We ran PBEsol on Au4PdSr in No. 38 and found that its density of states within about 0.4 eV of the Fermi level is 0.271 states/eV per atom.

When As4Ca3P2Sr3 in No. 189 (fixed Ba3Sr3As4P2 cell) is calculated with LDA, the density of states within about 0.4 eV of the Fermi level is 0.152 states/eV per atom.

When La2Sc in No. 63 is calculated with r²SCAN+SOC, the density of states within about 0.4 eV of the Fermi level is 1.613 states/eV per atom.

When Cu4NiTa in No. 216 is calculated with r²SCAN+rVV10, the density of states within about 0.4 eV of the Fermi level is 0.470 states/eV per atom.

We ran r2SCAN on FeHf2Zn3 in No. 166 and found that its density of states within about 0.4 eV of the Fermi level is 0.661 states/eV per atom and its largest spin moment on one atom is 2.508 μB.

When Sc2SiSe in C2/m is calculated with r2SCAN, the density of states within about 0.4 eV of the Fermi level is 0.234 states/eV per atom and the highest zone-centre vibration of the computed cell is 350.4 cm⁻¹.

We ran PBEsol on RuW2N3 in R32 and found that its density of states within about 0.4 eV of the Fermi level is 0.511 states/eV per atom.

We ran rev-vdW-DF2 on AlBa4GaTe8 in No. 6 and found that its density of states within about 0.4 eV of the Fermi level is 0.110 states/eV per atom.

When NbPt3S8 in P-3m1 is calculated with BEEF-vdW (remark: doubtful: it relaxed to a cell whose proportions differ from the given one's by over 8%), the density of states within about 0.4 eV of the Fermi level is 0.327 states/eV per atom, the shear modulus (Hill average) is 12.97 GPa, the Young's modulus (Hill average) is 33.70 GPa, the elastic constant C11 is 110.1 GPa, the elastic constant C12 is 46.03 GPa and the elastic constant C13 is 9.26 GPa.

We ran PBEsol on MoTa5 in No. 123 and found that its density of states within about 0.4 eV of the Fermi level is 1.128 states/eV per atom and its highest zone-centre vibration of the computed cell is 218.5 cm⁻¹.

When Be2Pb2PAs3 in C2 is calculated with N12, the density of states within about 0.4 eV of the Fermi level is 0.087 states/eV per atom.

We ran HSE06 on Mo3Ti in No. 71 and found that its density of states within about 0.4 eV of the Fermi level is 0.663 states/eV per atom and its highest zone-centre vibration of the computed cell is 310.5 cm⁻¹.

We ran r2SCAN on AsB6N5 in No. 25 and found that its density of states within about 0.4 eV of the Fermi level is 0.025 states/eV per atom.

We ran HSEsol on IrPt2Ti in No. 123 and found that its density of states within about 0.4 eV of the Fermi level is 0.400 states/eV per atom.

We ran HSE06 on Al8NiZr2 in No. 123 and found that its density of states within about 0.4 eV of the Fermi level is 0.310 states/eV per atom, its shear modulus (Hill average) is 68.98 GPa, its Young's modulus (Hill average) is 172.1 GPa, its elastic constant C11 is 223.3 GPa, its elastic constant C12 is 44.40 GPa and its elastic constant C13 is 72.80 GPa.

When Hf2SSe7Ti2 in No. 156 is calculated with rVV10, the density of states within about 0.4 eV of the Fermi level is 0.296 states/eV per atom, the shear modulus (Hill average) is 23.06 GPa, the Young's modulus (Hill average) is 57.23 GPa, the elastic constant C11 is 111.5 GPa, the elastic constant C12 is 25.38 GPa and the elastic constant C13 is 14.20 GPa.

When zirconium disilicide in No. 11 is calculated with HISS+SOC, the density of states within about 0.4 eV of the Fermi level is 0.223 states/eV per atom.

We ran rev-vdW-DF2 on Y4AsBi3 in Cmmm and found that its density of states within about 0.4 eV of the Fermi level is 0.182 states/eV per atom.

We ran TM on S8TaV2W in No. 25 (+2.4% isotropic strain within the (010) plane) and found that its density of states within about 0.4 eV of the Fermi level is 0.416 states/eV per atom, its spin polarisation near the Fermi level is -17.08 % and its largest spin moment on one atom is 1.171 μB.

When Pt4W in No. 87 is calculated with LAK, the density of states within about 0.4 eV of the Fermi level is 0.782 states/eV per atom.

We ran LDA on HfNbTiN3 in P312 and found that its density of states within about 0.4 eV of the Fermi level is 0.529 states/eV per atom.

When Mg3Mn2Y4Zn3 in No. 139 is calculated with HSE06, the density of states within about 0.4 eV of the Fermi level is 0.459 states/eV per atom, the spin polarisation near the Fermi level is -22.49 % and the largest spin moment on one atom is 4.571 μB.

We ran r2SCAN on Al4HfV2 in No. 139 and found that its density of states within about 0.4 eV of the Fermi level is 0.526 states/eV per atom and its highest zone-centre vibration of the computed cell is 421.9 cm⁻¹.

When CTiV in No. 122 is calculated with r2SCAN, the density of states within about 0.4 eV of the Fermi level is 0.520 states/eV per atom.